DFT results

Pd_4 cluster on α-cristobalite SiO₂(101) (2.4 OSiMe3/nm², 2.4 OH/nm²), no reaction with the surface by HSE06+D3(BJ)//r2SCAN+rVV10 (remark: the same calculation in r2SCAN+rVV10 missed its lab check; may include a change of the surface itself; an atom lies within the surface; the flat form isn't level) → energy difference between heaped or upright and flat-lying structures (former minus latter) -0.40 eV
3-atom W cluster on the bare IrO₂(110) surface, no reaction with the surface by GGA-PBEsol (remark: the same calculation in r2SCAN+rVV10 missed its lab check; may include a change of the surface itself; rests on an intact structure that is metastable against reacting with the surface; the thin slab distorts) → energy difference between heaped or upright and flat-lying structures (former minus latter) 1.12 eV
Nb_6/θ-TaN(0001)-Ta (clean surface, Ta-terminated), no reaction with the surface by GGA-PBEsol (remark: the same calculation in r2SCAN+rVV10 missed its lab check; a larger cell may hold a lower, longer shape) → energy difference between heaped or upright and flat-lying structures (former minus latter) 0.35 eV
4-atom Bi cluster on the bare TiC(100) surface, no reaction with the surface by GGA-PBEsol (remark: the same calculation in r2SCAN+rVV10 missed its lab check) → energy difference between heaped or upright and flat-lying structures (former minus latter) 1.22 eV
a 3-atom Nb cluster on Cu(100), unreacted with the surface by RPBE (remark: the same calculation in r2SCAN+rVV10 missed its lab check) → energy difference between heaped or upright and flat-lying structures (former minus latter) 1.75 eV
2-atom Pd cluster on β-Si₃N₄(101̄0) with 4.5 NH₂ and 4.5 NH per nm², no reaction with the surface by GGA-PBEsol (remark: the same calculation in r2SCAN+rVV10 missed its lab check) → energy difference between heaped or upright and flat-lying structures (former minus latter) 0.43 eV
a 3-atom Ru cluster on hydroxylated monoclinic HfO2(-111), with 2.3 terminal OH and 2.3 bridging OH per nm², unreacted with the surface by r2SCAN+rVV10 (remark: this method missed its lab check; rests on an intact structure that is metastable against reacting with the surface) → energy difference between heaped or upright and flat-lying structures (former minus latter) 0.35 eV
W_6 adsorbed on pristine rutile TiO₂(110), no reaction with the surface by GGA-PBEsol (remark: the same calculation in r2SCAN+rVV10 missed its lab check; the program warned about an electronic state; depends on the slab's thickness; the flat form isn't level) → energy difference between heaped or upright and flat-lying structures (former minus latter) -2.29 eV
Co_5 cluster on the clean wurtzite ZnO(101̄0) surface, no reaction with the surface by rev-vdW-DF2 (remark: the same calculation in r2SCAN+rVV10 missed its lab check; rests on an intact structure that is metastable against reacting with the surface) → energy difference between heaped or upright and flat-lying structures (former minus latter) -0.38 eV
4-atom Sn cluster on the bare GaAs(110) surface, no reaction with the surface by r2SCAN+rVV10 in VASP (remark: this method missed its lab check; the flat form isn't level) → energy difference between heaped or upright and flat-lying structures (former minus latter) 0.10 eV
4-atom Ti cluster on the bare RuAl(110) surface, no reaction with the surface by r2SCAN+rVV10 (remark: this method missed its lab check; the slab's magnetism may be an artefact) → energy difference between heaped or upright and flat-lying structures (former minus latter) 3.01 eV
3-atom Bi cluster on the bare InP(110) surface, no reaction with the surface by r2SCAN+rVV10 (remark: this method missed its lab check) → energy difference between heaped or upright and flat-lying structures (former minus latter) 0.78 eV
Mn5/Ir(111), no reaction with the surface by r2SCAN+rVV10 (remark: this method missed its lab check) → energy difference between heaped or upright and flat-lying structures (former minus latter) 1.67 eV
a 6-atom Fe cluster on bare GaN(10-10), unreacted with the surface by HSE06+D3(BJ)//r2SCAN+rVV10 (remark: the same calculation in r2SCAN+rVV10 missed its lab check; a larger cell may hold a lower, longer shape; the program warned about an electronic state; the flat form isn't level) → energy difference between heaped or upright and flat-lying structures (former minus latter) 0.69 eV
4-atom Sb cluster on TiN(111) capped by 1 ML O occupying the N sites of the following layer, no reaction with the surface by RPBE (remark: the same calculation in r2SCAN+rVV10 missed its lab check; an idealized termination; the flat form isn't level) → energy difference between heaped or upright and flat-lying structures (former minus latter) -1.56 eV
Au_3 adsorbed on the (2×1) O/W(110) surface with 0.50 ML O in triply coordinated sites, no reaction with the surface by GGA-PBEsol (remark: the same calculation in r2SCAN+rVV10 missed its lab check) → energy difference between heaped or upright and flat-lying structures (former minus latter) 0.74 eV